Simulation summary

Q: What does the Boltzmann equation for a metal (r²SCAN, scaled by Ziman's formula, with PBEsol's spin-orbit correction) give for SnPd2Ba (Pmmn, #59)?
A: The phonon-limited resistivity at 77 K by Ziman's formula in r2SCAN, with any correction for spin-orbit coupling is 7.52 μΩ cm.

Task: estimate the the Boltzmann equation for a metal (r²SCAN, scaled by Ziman's formula, with PBEsol's spin-orbit correction) result for W7Nb (P4/mmm, #123).
Answer: phonon-limited resistivity at 77 K by Ziman's formula in r2SCAN, with any correction for spin-orbit coupling 0.81 μΩ cm